At the r²SCAN molecular dynamics level, the recoil ejection of F from the surface of initially bare diamond(100), with symmetric dimers (2×1), then modified (added F: 2.0 per nm²) (T = 0 K, cell area A = 1.01 nm², E_recoil = 5.804 eV, outward and ⊥ surface, outermost F bound to 1 surface C, single trajectory) shows a force pulling the F back (at 7.44 fs) of 4.30 eV/Å, a force pulling the F back (at 17.06 fs) of 2.89 eV/Å, a force pulling the F back (at 30.3 fs) of 0.98 eV/Å and a force pulling the F back (at 45.85 fs) of 0.35 eV/Å.
According to r²SCAN molecular dynamics, the recoil ejection of F from the surface of reconstructed OH-terminated amorphous InGaZnO4 surface after OH-to-F exchange at 1.7 nm⁻² (F atom 0.55 Å below the topmost atom, with 1 F-In bond to the surface, 5.819 eV recoil along the outward surface normal, 1.16 nm² cell, 0 K, single trajectory) (remark: the fragment may still share charge with the slab where its flight was stopped; a learned potential made the glass) has a force pulling the F back (at 7.16 fs) of 2.07 eV/Å, a force pulling the F back (at 15.04 fs) of 2.10 eV/Å, a force pulling the F back (at 22.36 fs) of 1.70 eV/Å, a force pulling the F back (at 32.86 fs) of 1.20 eV/Å, a force pulling the F back (at 43.36 fs) of 0.79 eV/Å and a force pulling the F back (at 55.36 fs) of 0.45 eV/Å.